Calculations on TaSiC$_2$ (P3m1) ((0001) in-plane biaxial strain of +4.5%, no out-of-plane cell relaxation) with DFT (LDA) yield a density of states within about 0.2 eV of the Fermi level of 0.509 states/eV per atom and a mean Fermi velocity of 3.318 10⁵ m/s.
With DFT-r2SCAN, we obtain for Sn4AlInN2 (P-6m2) a density of 6.562 g/cm³, a mean distance to the nearest neighbour of 2.586 Å, a lattice constant a of 3.297 Å, a lattice constant c of 17.33 Å and a mean distance from the Sn site to its 3 nearest neighbours of 2.474 Å.